{"formula": "ZnBeSi2As4", "sg": "I-4, tetragonal", "case": "v_Zn center", "xc": "r²SCAN with HSE06 band edges", "remark": "further charges may be stable", "ε(2+/1-) − E_v [eV]": 0.12, "E_c − ε(2+/1-) [eV]": 1.64, "ε(1-/2-) − E_v [eV]": 0.20, "E_c − ε(1-/2-) [eV]": 1.56}
{"formula": "Ca2Sr2As2O(116)", "sg": "I4/mmm, tetragonal", "case": "top layer a half-occupied layer of Ca, then As", "xc": "r²SCAN+rVV10", "outward displacement of the outermost Ca atoms relative to the slab centre [Å]": -0.04}
{"formula": "HgBa(100)", "sg": "Pm-3m, cubic", "case": "top layer Hg, then Ba", "xc": "r2SCAN", "work function [eV]": 3.59}
{"formula": "zinc-blende Si0.5Ge0.5", "sg": "F-43m, cubic", "case": "C_Si–As_Si pair, alloy with ordered site occupancy", "xc": "HSE06", "remark": "As_Si–C_Si(+1) can rearrange into a lower defect; C_Si(0) can rearrange into a lower defect", "complex binding energy (energy released on pairing) for Fermi energy at the valence band edge [eV]": 0.04, "complex binding energy (energy released on pairing) for Fermi energy at mid-gap [eV]": 0.04, "complex binding energy (energy released on pairing) for Fermi energy at the conduction band edge [eV]": 0.04}
{"formula": "I-WCu2S4", "xc": "r²SCAN+rVV10", "V/N [Å^3/atom]": 21.0}
{"formula": "GdTlTe2(10-17)", "sg": "R-3m, rhombohedral", "case": "top layer a half-occupied layer of Tl, then Te, from the bulk band edges", "xc": "HSE06", "conduction band minimum below the vacuum level [eV]": 2.95}
{"formula": "PtCs2C2", "sg": "P-3m1, trigonal", "case": "B_C center", "xc": "r²SCAN with HSE06 band edges", "remark": "further charges may be stable", "acceptor ionization energy (0/1-) [eV]": 1.01, "E_c − ε(0/1-) [eV]": 0.92}
{"formula": "monoclinic ZrO2", "case": "Y_Zr–Al_Zr pair", "xc": "r2SCAN", "complex binding energy (energy released on pairing) for Al_Zr¹⁻ + Y_Zr¹⁻ -> (Al_Zr-Y_Zr)²⁻ [eV]": 0.08}